DFT results

Formula; System; Method; Remark; O-H distance at the transition state (a bond that the reaction forms) [Å]; O-H distance at the transition state (a bond that the reaction breaks) [Å]; O-Ru distance at the transition state (a bond that the reaction breaks, shorter of two) [Å]; O-Ru distance at the transition state (a bond that the reaction breaks, longer of two) [Å]; Lower bound on the transition state's imaginary frequency [cm-1]
pristine RuO2(110) surface; "etch step *OH + *OH → *O + H2O(g) (H2O forming from OH and a neighbouring OH; once the site has reacted with 2 HCl), in-plane supercell area: 1.18 nm2"; r2SCAN+rVV10; r2SCAN+rVV10's magnetism here may be an artefact; 1.31; 1.20; 2.06; 3.07; 1432